Hf2TaNb3C6 (P-3m1), neutral Ta-on-Hf antisite, 36-atom cell, from the pure elements / hybrid DFT (HSE06) (remark: doubtful: it includes the strain energy of another functional's geometry) / formation energy 0.86 eV
VGeO4 (I41md), (110) surface, 4.4 Å film / DFT (r2SCAN) / electron affinity 5.43 eV